Calculated properties

NiGe (Pmmn) was studied in BEEF-vdW, where its lowest q = 0 optical phonon frequency ν_opt (minus sign if imaginary) equals 98.42 cm⁻¹.

Within DFT (PBEsol), Hg₂Cd₃S₄Se (R3m) is found to have an atomic volume of 26 Å3/atom.

TiSe₂ (P2₁/c) was studied in r2SCAN meta-GGA, where its maximum zone-centre phonon frequency ω_max of the modelled cell equals 282.2 cm⁻¹.

Ba₄SbCl₅ (Immm) was studied in r2SCAN meta-GGA, where its density equals 3.678 g cm⁻³, its avg. NN distance rNN equals 3.181 Å, its length of lattice vector a equals 4.929 Å, its cell parameter along the b axis equals 8.791 Å, its c-axis lattice parameter equals 17.68 Å and its mean nearest-neighbour (NN) distance of chlorine for a coordination number of 3 equals 3.198 Å.

LaPt₄Ag (F4̄3m) was studied in N12-SX, where its computed band gap equals 0.0 eV.

Within DFT (PBEsol), Hf₄NiZn (Cmmm) is found to have a heat of formation of -0.2 eV per atom.

ordered GaTe₀.₅Se₀.₅ (R3m) (-1.5% (0001) biaxial strain) was studied in r²SCAN+D3(BJ), where its atomic volume equals 27 Å3/atom.

Within optPBE-vdW, GaBP₂ (P4̄m2) is found to have a C13 of 61.82 GPa, a C33 of 212.1 GPa, a C44 of 95.34 GPa, a νH of 0.195, an estimated Vickers hardness (empirical correlation) of 12.20 GPa and a longitudinal sound velocity vl (polycrystalline) of 7.617 km/s.

Within PET-OMat-S (machine-learned potential), CoBiSe (Pmn2₁) is found to have an atomic volume of 20 Å3/atom.

CaSc2AlO (P4/mmm) was studied in DFT (PBEsol), where its lowest q = 0 optical phonon frequency ν_opt (minus sign if imaginary) equals 170.2 cm⁻¹, its phonon resistivity ρph perpendicular to c at T = 300 K equals 25.16 micro-ohm cm, its phonon-limited resistivity along the c axis at 300 K equals 34.10 micro-ohm cm, its e-ph coupling constant equals 0.203 and its electron mean free path at 300 K equals 8.107 nm.

ZnPb3O4 (Pmm2) (on the lattice of ZnSn3O4) was studied in HSE06 hybrid DFT, where its computed band gap equals 1.9 eV.

Within HSE06 hybrid DFT, LiYPdGe (F-43m) is found to have a computed band gap of 0.6 eV.